Computed values

Experimentally, Ir (Fm-3m) has a bulk modulus of 355 GPa (fcc, 300 K).
Q: What does DFT-PBEsol give for face-centered cubic iridium?
A: The bulk modulus is 391 GPa.

Q: What does r2SCAN-L give for Pd₂ZrMg (I4mm, #107)?
A: The electronic density of states near the Fermi level (within about 0.4 eV) is 0.675 states/eV per atom.

In experiments on unstrained AgGaS2 (chalcopyrite, I-42d), the refractive index is 2.32.
Task: estimate the DFT-PBEsol result for chalcopyrite AgGaS2 (I-42d) (+2.4% biaxial strain in the (100) plane).
Answer: lowest photon energy hν with α ≥ 10 μm⁻¹ 2.353 eV, R at 589 nm 27.09 %, index of refraction at 589 nm 3.134, optical constant k at λ = 589 nm 0.323, index of refraction at 193 nm 2.384 and optical constant k at λ = 193 nm 1.929

Task: estimate the PET-OMAD-S (machine-learned potential) result for LaInMgTeSe2 (Pm).
Answer: cell volume per atom 31.7 Å3/atom